Simulation summary

At the DFT (r2SCAN) level, ordered Hf₀.₂₅Ti₀.₂₅Zr₀.₅O₂ in P1 (remark: doubtful: it includes the strain energy of another functional's geometry) shows a formation energy from the elements of -3.69 eV atom⁻¹.